Computed values

formula & case & method & remark & result \\
\hline
bare TiN(100) & C atom (in C4H12NSi; bonded to 3 H and C; one of 2 alike) of the adsorbed product of the step SiH2(NEt2)2 → SiH2(NEt2)* + NEt2*, coverage 0.86 per nm² & r2SCAN ΔSCF on r2SCAN+rVV10 geometries & not checked against measurements; the program warned about the relaxation's electronic state; the product may have lower forms & initial-state part of the C 1s shift (relative to C bonded to 3 H and C in gaseous SiH2(NEt2)2, after adding the adsorbate-free surface's work function) 0.58 eV \\
bare Si(100), with buckled dimers (p(2×2)) & C atom (bonded to H and 2 C; one of 3 alike) of intact adsorbed pyridine, coverage 0.85 per nm² & r2SCAN ΔSCF on r2SCAN+rVV10 geometries & not checked against measurements & initial-state part of the C 1s shift (relative to C bonded to H and 2 C in gaseous pyridine, a mean over 3 such atoms) 1.85 eV \\